DFT results

| Formula | Symmetry | Case | Functional | Heat of formation [eV/atom] | measured |
|---|---|---|---|---|---|
| TaVGe₂ | C2/m, #12 | - | r²SCAN | -0.12 | - |
| CrMnAsF | Pmmn | - | r²SCAN+rVV10 | -1.23 | - |
| Cu₅GaO₄ | R3̄m, #166 | - | r²SCAN | -0.83 | - |
| Nb₂F | C2/m, #12 | NM calculation | r²SCAN | -1.35 | - |
| La₂NiMnO₆ | P6̄2c, #190 | - | r²SCAN+U | -2.78 | - |
| TiFe₂Ga₄ | I4/mmm, #139 | - | r²SCAN | -0.12 | - |
| CoMnF6 | P2/c | - | r²SCAN+U | -2.45 | - |
| Mg₂Ti(CN₂)N₂ | P3̄m1, #164 | - | r²SCAN+rVV10 | -1.18 | - |
| Y₂Co₂Se₅ | Cm, #8 | - | r²SCAN+rVV10 | -1.31 | - |
| NiIrO4 | Cmmm | - | r²SCAN+U | -1.00 | - |
| TiMoAl₂ | Immm, #71 | - | r²SCAN | -0.38 | - |
| Cr₂Mn₃ | I4/mmm, #139 | - | r²SCAN+rVV10 | 0.02 | - |
| Co₃In | Pm3̄m, #221 | - | r²SCAN | 0.21 | - |
| Ti₃Nb₂Mn₅ | Amm2, #38 | - | r²SCAN | -0.08 | - |
| YCo₅ | Imma, #74 | - | r²SCAN | -0.08 | - |
| In5AsP4 | P21 | - | r²SCAN+rVV10 | -0.35 | - |
| LiMn₄Pt₃ | Pmmm, #47 | - | r²SCAN | -0.57 | - |
| TiF₄ | Fdd2, #43 | - | r²SCAN+rVV10 | -3.63 | TiF4 (Pnma): formation enthalpy = -1649.3 kJ/mol (298.15 K) |
| InHfPSe₆ | P1̄, #2 | - | r²SCAN+rVV10 | -0.71 | - |
| Mn₃CoP₃ | P4/nmm, #129 | - | r²SCAN+rVV10 | -0.52 | - |
| Al3TiO5N | P1 | - | r²SCAN | -2.92 | - |
| LiCuO₂ | P2₁/c, #14 | - | r²SCAN+U | -1.26 | - |
| SrRu₂Te₅ | Cmcm, #63 | - | r²SCAN | -0.52 | - |
| BaFe₂TeO₆ | Cmc2₁, #36 | - | r²SCAN | -1.82 | - |